At the r2SCAN+rVV10 level, the band of the skeletal bend at N bonded to two C and Hf (mixed with the Hf-N stretch of N bonded to two C and Hf; rock of CH3 bonded to N; one mode per cell) at the reacting site after the step O-H* + HfCp(NMe2)3 → O-Hf(NMe2)3* + CpH on α-cristobalite SiO2(101) surface with 4.9 single silanol groups per nm² (1.6 nm² per periodic cell) (remark: such values missed their lab check in r2SCAN+rVV10; the product may have lower forms) shows a harmonic wavenumber of 520 cm-1 and a harmonic wavenumber with D in place of H of 449 cm-1.